Sr–Sr pair (neutral atoms, isolated), unrestricted formalism, lowest electronic state obtained by scalar-relativistic Hartree-Fock (remark: unlike r2SCAN's) → number of unpaired electrons (n$_{α}$ − n$_{β}$) at r = 0.3 Å 2, number of unpaired electrons (n$_{α}$ − n$_{β}$) at r = 0.6 Å 2, number of unpaired electrons (n$_{α}$ − n$_{β}$) at r = 0.7 Å 2, number of unpaired electrons (n$_{α}$ − n$_{β}$) at r = 0.8 Å 2, number of unpaired electrons (n$_{α}$ − n$_{β}$) at r = 1 Å 2, number of unpaired electrons (n$_{α}$ − n$_{β}$) at r = 1.1 Å 6
isolated system of one neutral krypton atom and one neutral rhenium atom, unrestricted formalism, lowest electronic state obtained by scalar-relativistic r²SCAN → number of unpaired electrons (n$_{α}$ − n$_{β}$) at r = 1.4 Å 3, number of unpaired electrons (n$_{α}$ − n$_{β}$) at r = 1.5 Å 3, number of unpaired electrons (n$_{α}$ − n$_{β}$) at r = 1.6 Å 3, number of unpaired electrons (n$_{α}$ − n$_{β}$) at r = 1.8 Å 3, number of unpaired electrons (n$_{α}$ − n$_{β}$) at r = 2 Å 5, number of unpaired electrons (n$_{α}$ − n$_{β}$) at r = 2.2 Å 5
isolated system of one neutral hydrogen atom and one neutral manganese atom, unrestricted formalism, lowest electronic state obtained by scalar-relativistic r²SCAN (remark: spin-contaminated, so the true ground state's may differ) → number of unpaired electrons (n$_{α}$ − n$_{β}$) at r = 1.3 Å 4
an isolated pair of neutral Nb and Cd atoms, lowest electronic state found, spin-unrestricted by scalar-relativistic ωB97M-V (remark: unlike r2SCAN's) → number of unpaired electrons (n$_{α}$ − n$_{β}$) at r = 0.3 Å 3, number of unpaired electrons (n$_{α}$ − n$_{β}$) at r = 0.8 Å 3
isolated system of one neutral neon atom and one neutral titanium atom, unrestricted formalism, lowest electronic state obtained by scalar-relativistic r²SCAN (remark: spin-contaminated, so the true ground state's may differ) → number of unpaired electrons (n$_{α}$ − n$_{β}$) at r = 0.2 Å 0.00, number of unpaired electrons (n$_{α}$ − n$_{β}$) at r = 0.45 Å 0.00, number of unpaired electrons (n$_{α}$ − n$_{β}$) at r = 1.6 Å 2
an isolated pair of neutral Pd and In atoms, lowest electronic state found, spin-unrestricted by scalar-relativistic LDA (remark: unlike r2SCAN's) → number of unpaired electrons (n$_{α}$ − n$_{β}$) at r = 0.35 Å 3, number of unpaired electrons (n$_{α}$ − n$_{β}$) at r = 0.45 Å 1, number of unpaired electrons (n$_{α}$ − n$_{β}$) at r = 1.2 Å 1
isolated system of one neutral phosphorus atom and one neutral sulfur atom, unrestricted formalism, lowest electronic state obtained by scalar-relativistic Hartree-Fock (remark: unlike r2SCAN's) → number of unpaired electrons (n$_{α}$ − n$_{β}$) at r = 0.5 Å 1
isolated system of one neutral bromine atom and one neutral xenon atom, unrestricted formalism, lowest electronic state obtained by scalar-relativistic PBE0 (remark: unlike r2SCAN's) → number of unpaired electrons (n$_{α}$ − n$_{β}$) at r = 0.5 Å 3
an isolated pair of neutral Ne and Ag atoms, lowest electronic state found, spin-unrestricted by scalar-relativistic CCSD(T) (remark: unlike r2SCAN's) → number of unpaired electrons (n$_{α}$ − n$_{β}$) at r = 0.2 Å 1, number of unpaired electrons (n$_{α}$ − n$_{β}$) at r = 0.3 Å 1, number of unpaired electrons (n$_{α}$ − n$_{β}$) at r = 0.35 Å 1
an isolated pair of neutral Ar and Cd atoms, lowest electronic state found, spin-unrestricted by scalar-relativistic r²SCAN (remark: the basis may hold a barely bound electron too tightly; spin-contaminated, so the true ground state's may differ) → number of unpaired electrons (n$_{α}$ − n$_{β}$) at r = 0.45 Å 0.00
an isolated pair of neutral Sc and Kr atoms, lowest electronic state found, spin-unrestricted by scalar-relativistic r²SCAN → number of unpaired electrons (n$_{α}$ − n$_{β}$) at r = 0.6 Å 1, number of unpaired electrons (n$_{α}$ − n$_{β}$) at r = 0.7 Å 1, number of unpaired electrons (n$_{α}$ − n$_{β}$) at r = 0.8 Å 1, number of unpaired electrons (n$_{α}$ − n$_{β}$) at r = 0.9 Å 1, number of unpaired electrons (n$_{α}$ − n$_{β}$) at r = 1 Å 5, number of unpaired electrons (n$_{α}$ − n$_{β}$) at r = 1.1 Å 5
an isolated pair of neutral Sc and Ba atoms, lowest electronic state found, spin-unrestricted by scalar-relativistic PBE0 (remark: unlike r2SCAN's) → number of unpaired electrons (n$_{α}$ − n$_{β}$) at r = 0.4 Å 3, number of unpaired electrons (n$_{α}$ − n$_{β}$) at r = 2.2 Å 1